According to PBEsol, SrLaAgSTe2 (Cmcm) has a directionally averaged hole effective mass (harmonic mean) of 0.527 mₑ, a G_H of 26.54 GPa, a VRH Young's modulus of 66.96 GPa, a Poisson's ratio (Hill) of 0.262 and a v_L (polycrystal) of 3.673 km s⁻¹.

At the PBEsol level, BaMgAsH (P3m1) shows a directionally averaged hole effective mass (harmonic mean) of 0.449 mₑ, a G_H of 28.57 GPa, a VRH Young's modulus of 69.34 GPa, a second-order elastic constant C11 of 104.5 GPa and a second-order elastic constant C12 of 40.47 GPa.

At the r2SCAN level, K2PdS2 (Cmc21) (remark: doubtful) shows a directionally averaged hole effective mass (harmonic mean) of 1.576 mₑ.

At the r2SCAN+D3(BJ)-ATM level, Ca2AlBiO6 (P21/c) shows a directionally averaged hole effective mass (harmonic mean) of 2.941 mₑ.

According to PBEsol, AgHg2AlS4 (Ama2) (remark: doubtful: the gap is so narrow that the bands may be inverted) has a directionally averaged hole effective mass (harmonic mean) of 0.184 mₑ.

According to rev-vdW-DF2, Hf2PtSe4S2 (Cm) has a directionally averaged hole effective mass (harmonic mean) of 0.491 mₑ, a G_H of 20.50 GPa, a VRH Young's modulus of 51.35 GPa, a largest normal-mode wavenumber at the simulation cell's Brillouin-zone center of 312.1 cm^-1 and a Poisson's ratio (Hill) of 0.253.

According to r2SCAN, ordered Hf0.5Zr0.5SiO4 (I-4) has a directionally averaged hole effective mass (harmonic mean) of 1.488 mₑ.

At the r2SCAN+rVV10 level, ordered AuN2Te0.5Se0.5 (P1) shows a directionally averaged hole effective mass (harmonic mean) of 1.620 mₑ.

At the r2SCAN+rVV10 level, MgBi2Te4 (R-3m) shows a directionally averaged hole effective mass (harmonic mean) of 0.357 mₑ.

According to r2SCAN, Cd3Hg2S4Se (I-4m2) has a directionally averaged hole effective mass (harmonic mean) of 0.214 mₑ.

According to r2SCAN+D4, Mg2Al2Se3Te2 (P-3m1) has a directionally averaged hole effective mass (harmonic mean) of 0.711 mₑ.

According to r2SCAN, Fr2NaInF6 (Fm-3m) (remark: doubtful) has a directionally averaged hole effective mass (harmonic mean) of 2.212 mₑ.

At the PBEsol level, Zn3As2O8 (P-1) shows a directionally averaged hole effective mass (harmonic mean) of 1.682 mₑ, a median energy of optical transitions of 8.709 eV, a G_H of 31.42 GPa, a VRH Young's modulus of 82.65 GPa, a largest normal-mode wavenumber at the simulation cell's Brillouin-zone center of 828.2 cm^-1 and a Poisson's ratio (Hill) of 0.315.

At the LDA level, Tl2O (R-3m) (remark: doubtful: the gap is so narrow that the bands may be inverted) shows a directionally averaged hole effective mass (harmonic mean) of 0.102 mₑ.

According to r2SCAN, Mg3MnSn2Br18 (P-1) has a directionally averaged hole effective mass (harmonic mean) of 0.731 mₑ, a largest local spin magnetic moment μ_spin of 3.343 μB and a mixing enthalpy with respect to R-3 MgSnBr6 and R-3 MgMnBr6 of 3.899 meV atom⁻¹.

According to HSE06, Cu4CoSnSiS7 (P1) (remark: not the ground state) has a directionally averaged hole effective mass (harmonic mean) of 0.508 mₑ, a largest local spin magnetic moment μ_spin of 2.554 μB and a mixing enthalpy with respect to C2 Cu4CoSi2S7 and C2 Cu4CoSn2S7 of 2.250 meV atom⁻¹.